Computed values

chromium(II) fluoride [P2$_{1}$/c], +0.75% uniaxial strain along [100] | LAK | orientationally averaged effective hole mass (harmonic average) 5.585 mₑ | maximum local spin moment 3.746 Bohr magnetons [measured: unstrained CrF2 (P21/c): ordered moment 3.96 μB (for Cr, 4.2 K)]
LiAgTaNbO6 [R3], +1% uniaxial strain along [1-100] | PBEsol (remark: doubtful) | electron band mass 1.19 mₑ